Calculated properties

crystal & case & theory & remark & result \\
\hline
amorphous Ga2O3 & O atom (neighbours Ga at 1.84 Å (which has 4 O), Ga at 1.86 Å (4 O), Ga at 1.98 Å (3 O); 2.16 Å from the defect) at an O vacancy (charge 0; the missing O was bonded to 3 Ga; nearest metals Ga at 1.4 Å, Ga at 1.6 Å, Ga at 2.3 Å, Ga at 3.1 Å and Ga at 3.6 Å), 1 eV broadening, energy scale calibrated to ZnO's measured peak & LAK with a full core hole on r2SCAN geometries & not checked against measurements; a learned potential made the glass & peak cross-section of the O K-edge absorption (1st of 2 peaks) 1.35 Mb; peak cross-section of the O K-edge absorption (2nd of 2 peaks) 0.74 Mb \\
amorphous In-Ga-Zn-O (In:Ga:Zn = 2:1:3) & O atom (neighbours Zn at 1.92 Å (which has 4 O), Zn at 2.01 Å (5 O), In at 2.03 Å (6 O), In at 2.54 Å (5 O)), defect-free, quenched sample 4, 1 eV broadening, energy scale calibrated to ZnO's measured peak & r2SCAN with a full core hole & not checked against measurements; a learned potential made the glass & peak cross-section of the O K-edge absorption (1st of 2 peaks) 0.96 Mb; peak cross-section of the O K-edge absorption (2nd of 2 peaks) 0.83 Mb \\
a-InZnO (In:Zn = 1:2) & O atom (neighbours Zn at 1.93 Å (which has 4 O), Zn at 1.97 Å (4 O), Zn at 1.97 Å (4 O), In at 2.20 Å (5 O); 2.74 Å from the defect) at an O vacancy (charge 0; the missing O was bonded to 2 In and 2 Zn; nearest metals Zn at 1.7 Å, In at 2.1 Å, In at 2.1 Å, Zn at 2.7 Å and Zn at 3.3 Å), 1 eV broadening, energy scale calibrated to ZnO's measured peak & LAK with a full core hole on r2SCAN geometries & not checked against measurements; a learned potential made the glass; it may ionize in a larger cell & peak cross-section of the O K-edge absorption (1st of 3 peaks) 0.84 Mb; peak cross-section of the O K-edge absorption (2nd of 3 peaks) 0.38 Mb; peak cross-section of the O K-edge absorption (3rd of 3 peaks) 0.39 Mb \\
a-GaZnO (Ga:Zn = 1:1) & O atom (of a hydroxyl; neighbours Ga at 1.88 Å (which has 4 O), Zn at 2.07 Å (5 O), Zn at 2.27 Å (5 O); H at 1.001 Å; 1.0 Å from the defect) at interstitial H (charge +1; as a hydroxyl; nearest metals Ga at 2.2 Å, Zn at 2.4 Å, Zn at 2.5 Å, Zn at 2.6 Å and Ga at 2.7 Å), 1 eV broadening, energy scale calibrated to ZnO's measured peak & r2SCAN with half a core hole & not checked against measurements; a learned potential made the glass & peak cross-section of the O K-edge absorption (the only peak) 1.47 Mb \\